DFT results

Task: estimate the r²SCAN result for the Zr adatom on Al-terminated D023 Al3Zr(001) (bulk-terminated, minimum-surface-energy termination) (remark: not checked against measurements; its lowest form is Zr on Al's site plus Al adatom; uses lower magnetic states in which it wasn't relaxed; this ideal face wouldn't be stable in equilibrium).
Answer: effective formation energy at 300 °C relative to the stoichiometric bulk crystal 0.93 eV

Task: estimate the PBEsol result for the aluminum monovacancy on the mixed aluminum–ruthenium termination of Os2Al3-type Ru2Al3(103) (bulk-terminated, minimum-surface-energy termination) (remark: not checked against measurements; uses lower magnetic states in which it wasn't relaxed).
Answer: effective formation energy at 300 °C relative to the stoichiometric bulk crystal 0.89 eV

Q: What does RPBE give for Si_i in NiSi (nickel monosilicide) in Pnma, orthorhombic (remark: not checked against measurements; its lowest form is Si on Ni's site plus Ni interstitial)?
A: The E_f,eff (300 °C, stoichiometric composition) is 2.59 eV and the complex binding energy for Si on Ni's site and Ni interstitial (> 0 is attractive) is 0.81 eV.

Q: What does PBEsol give for an adsorbed titanium atom on the Al-terminated (001) facet of Al3Ti in the D0_22 phase (bulk-terminated, minimum-surface-energy termination) (remark: not checked against measurements; its lowest form is Ti on Al's site plus Al adatom; uses lower magnetic states in which it wasn't relaxed)?
A: The effective formation energy at 300 °C relative to the stoichiometric bulk crystal is 1.85 eV.

Q: What does RPBE give for the Ti adatom on Si-terminated FeB-type TiSi(110) (top atoms shifted to the lowest form found in the cut's own cell) (remark: not checked against measurements; its lowest form is Ti on Si's site plus Si adatom; uses lower magnetic states in which it wasn't relaxed; this form of the face wouldn't be stable in equilibrium)?
A: The effective formation energy at 300 °C relative to the stoichiometric bulk crystal is 0.99 eV.

Task: estimate the RPBE result for interstitial Ti in TiSi2 in Fddd (with a the shortest axis and c the longest) (remark: not checked against measurements).
Answer: E_f,eff (300 °C, stoichiometric composition) 3.80 eV

Task: estimate the RPBE result for the Lu adatom on Al/Lu-terminated C15 Al2Lu(110) (bulk-terminated, minimum-surface-energy termination) (remark: not checked against measurements; its lowest form is Lu on Al's site plus Al adatom; this ideal face wouldn't be stable in equilibrium).
Answer: effective formation energy at 300 °C relative to the stoichiometric bulk crystal 0.39 eV

Task: estimate the r²SCAN result for substitutional Rh on the Si sublattice paired with a single Si vacancy in RhSi (rhodium monosilicide) in Pnma, orthorhombic (remark: this method missed its lab check on diffusion in compounds).
Answer: E_f,eff (300 °C, stoichiometric composition) 4.87 eV

Q: What does r²SCAN give for the Zr vacancy on Si-terminated CrB-type ZrSi(010) (ideal cut, lowest-energy termination) (remark: not checked against measurements; uses lower magnetic states in which it wasn't relaxed)?
A: The effective formation energy at 300 °C relative to the stoichiometric bulk crystal is 2.29 eV.

Q: What does PBEsol give for the Si adatom on Si-terminated A15 Mo3Si(111) (ideal cut, lowest-energy termination) (remark: not checked against measurements; this ideal face wouldn't be stable in equilibrium)?
A: The effective formation energy at 300 °C relative to the stoichiometric bulk crystal is -0.62 eV.

Q: What does RPBE give for the Si adatom on Si-terminated fluorite CoSi2(111) (ideal cut, lowest-energy termination) (remark: not checked against measurements; its lowest form is Si on Co's site plus Co adatom; this ideal face wouldn't be stable in equilibrium)?
A: The effective formation energy at 300 °C relative to the stoichiometric bulk crystal is -0.53 eV.

Q: What does PBEsol give for substitutional Al on the Y sublattice paired with a single Y vacancy in Al3Y in P63/mmc, hexagonal (remark: the same calculation in r2SCAN missed its lab check on diffusion in compounds)?
A: The E_f,eff (300 °C, stoichiometric composition) is 3.37 eV.

Q: What does PBEsol give for the Al adatom on Al/Cu-terminated C2/m CuAl(20-1) (top atoms shifted to the lowest form found in the cut's own cell, cell with β = 125°) (remark: not checked against measurements; this form of the face wouldn't be stable in equilibrium)?
A: The effective formation energy at 300 °C relative to the stoichiometric bulk crystal is 0.32 eV.

Q: What does PBEsol give for the Mo adatom on Al-terminated A15 Mo3Al(210) (ideal cut, lowest-energy termination) (remark: not checked against measurements; this ideal face wouldn't be stable in equilibrium)?
A: The effective formation energy at 300 °C relative to the stoichiometric bulk crystal is 0.43 eV.